aqueous cleavage of the Si-N bond of Si(NHSiH3)2F-NHSiH3 (a cluster model of silicon nitride) by HO2⁻ (keeping its O-O bond), explicit solvation by 3 further H2O, 1 mol dm⁻³ etchant, by an associative mechanism / PBE0-D3(BJ)/SMD//B3LYP-D4 (remark: this method missed its lab check; the change with temperature is unreliable; ωB97M-V's Si-N barriers are far below those from measured etch rates) / log10 of the pseudo-first-order Eyring rate constant per bond in s⁻¹ at 80 °C and 1 mol/L etchant 6.1
dissociative electron attachment to gas-phase SnH3(NiPr2) forming NiPr2⁻ and SnH3 / B2GP-PLYP-D3(BJ)//ωB97X-D3(BJ) (remark: not checked against measurements) / 0 K thermochemical limit for the reaction 1.83 eV
a-Si3N4 with 4.3 NH2/nm² and 4.3 NH/nm², (1,3-cyclohexadiene)(p-cymene)ruthenium adsorbed on a full inhibitor layer of acetic acid (bound by AcOH + NH2* → C2H3O2* + NH3; 4.3 per nm²), less one molecule per cell,, surface cell area 1.16 nm², p = 10 Pa / transition-state theory on rev-vdW-DF2//r²SCAN+rVV10 (remark: not checked against measurements; one patch of a glass that a learned potential made; the slab has a lower form; with estimated vibrations) / log10(equilibrium coverage) of the molecularly adsorbed species at 250 °C, as a fraction of sites and with reactions neglected -7.5
zincblende GeSi, interstitial vanadium, ordered alloy, total magnetic moment 2 μB for q = +1 and 1 μB for q = 0, metastable configuration for q = +1 / HISS (remark: a lower electronic state was found; the spin is unsure; this method missed its lab check) / (+/0) charge transition level above the VBM 1.27 eV / (+/0) charge transition level below the CBM 0.08 eV